First-principles data

Compound	Symmetry	System	Theory	Remark	Result
beryllium cadmium zinc sulfide Be3Cd2Zn2S7	R3m	-	PET-OMAD-S (machine-learned potential)	-	K_0 74 GPa
C6HfSi2V3	P3m1	-	HSE06 hybrid DFT	-	volume per atom 11.6 Å^3/atom
AuCu2Sn	I-4m2	-	DFT (PBEsol)	-	lowest ω_opt(Γ) (< 0 if imaginary) 88.32 cm-1; phonon-induced electrical resistivity parallel to the basal plane at 300 K 10.87 micro-ohm cm; ρ_c (phonon-limited, 300 K) 14.03 micro-ohm cm; electron-phonon coupling constant λ 0.428; electron MFP at 300 K 9.533 nm
C2SiTi	P-4m2	at 3 gigapascals	r2SCAN meta-GGA	-	volume per atom 11.6 Å^3/atom
ordered Cd0.6Zn0.4S0.8Se0.2	R3m	-1% strain applied along the [11-20] axis	r2SCAN meta-GGA	-	volume per atom 23.5 Å^3/atom
Y-Mn-Ga compound YMn2Ga2	I4/mmm	-	HSE06 hybrid DFT	not the ground state; without LO-TO splitting	highest optical phonon frequency at Γ 217 cm-1
molybdenum phosphide Mo2P3	P-6m2	+2.25% (0001) biaxial strain, out-of-plane dimension fixed	WC	-	calculated band gap E_g 0.00 eV
LiO	C2/m	-	DFT (PBEsol)	-	direction-averaged optical dielectric constant 2.899; n_∞ (orientational average) 1.703
Hf3S2Se3Te	P1	-	r2SCAN+rVV10	-	volume per atom 25.7 Å^3/atom
CSi3	Imm2	(001) in-plane biaxial strain of -4.5%	r2SCAN meta-GGA	-	DOS within ~0.2 eV of E_F 0.185 states/eV per atom; energy relative to the unstrained structure 45.18 meV per atom; ⟨σ_∥⟩ (tension positive) -10.66 GPa
ordered Mg0.5Hg0.5S	Cm	-	TASK	doubtful	orientationally averaged effective hole mass (harmonic average) 1.205 m₀
PoSe4Te	C2	-	r2SCAN+D3(BJ)	-	orientationally averaged effective hole mass (harmonic average) 0.264 m₀; highest phonon frequency at q = 0 for the cell used in the calculation 204.4 cm-1; ΔE_mix vs. C2 TeSe2 and C2 PoSe2 6.662 meV per atom
Au-Ag-Bi compound AuAgBi4	P4/mmm	-	vdW-DF-cx	-	DOS within ~0.2 eV of E_F 0.327 states/eV per atom
BaHIO	P63mc	at 1.5 gigapascals	PET-OMat-S (machine-learned potential)	-	volume per atom 26.0 Å^3/atom
InAsSSe3	P1	-	optB88-vdW	-	conduction-band effective mass 0.77 m₀
SiGe9	I-4m2	-	Tersoff (force field)	-	volume per atom 22.3 Å^3/atom
ordered Sc0.5In0.5N	Pmn21	-	r2SCAN meta-GGA	-	length of lattice vector a 3.502 Å; length of lattice vector b 6.940 Å; c lattice constant 4.933 Å; density 5.202 g/cc; nearest-neighbor distance averaged over all atoms 2.113 Å
La2Pt2SbP	P3m1	-	AM05	-	calculated band gap E_g 0.00 eV
BrCa3I2P	Pm	-	DFT (PBEsol)	doubtful: it relaxed to a cell whose proportions differ from the given one's by over 8%	volume per atom 37.5 Å^3/atom
ordered Cs0.5K0.5GeF3	Pm	-	DFT (PBEsol)	-	lowest ω_opt(Γ) (< 0 if imaginary) 29.56 cm-1
Ru2PdPtO8	Immm	-	HSE06 hybrid DFT	-	E_f -0.65 eV/atom
NiAg3In2	P2/m	-	r2SCAN meta-GGA	-	E_f 0.02 eV/atom
MgPbSSe	I41md	lattice parameters set to MgCdSeS values	PET-MAD-S 1.6 (machine-learned potential)	-	lowest ω_opt(Γ) (< 0 if imaginary) 45.52 cm-1
Sr3Ti2ZrO9	P-3m1	+1.2% biaxial strain in the (0001) plane	GW (G0W0 from HSE06)	-	calculated band gap E_g 4.09 eV
LaNbO4	I41/a	-	HSE06 hybrid DFT	-	E_f -3.27 eV/atom
Ba2AuAlO4	P4/mmm	-	MACE-MPA-0 (machine-learned potential)	without LO-TO splitting	highest optical phonon frequency at Γ 568 cm-1
Mg-Sc-Rh compound Mg2Sc2Rh3	R-3m	-	HSE06 hybrid DFT	doubtful: it includes the strain energy of another functional's geometry	E_f -0.85 eV/atom
BrF2IO2Pb4	Cmm2	-	r2SCAN+rVV10	-	conduction-band effective mass 0.32 m₀
Ta-Cr compound Ta3Cr2	R-3m	-	DFT (PBEsol)	-	DOS within ~0.2 eV of E_F 0.845 states/eV per atom; Hill-averaged shear modulus G_H 67.13 GPa; Young's modulus E in the Hill approximation 183.3 GPa; c11 301.6 GPa; c12 192.9 GPa; c13 193.1 GPa
BrC2CsN2	R-3m	-	TASK	-	conduction-band effective mass 1.96 m₀
BCuHgTe4Zn	I-4	-	MACE-MPA-0 (machine-learned potential)	-	volume per atom 27.5 Å^3/atom
AuClCs4I2	P2/m	-	r2SCAN meta-GGA	-	mean Cs–neighbor distance (6 nearest neighbors) 3.732 Å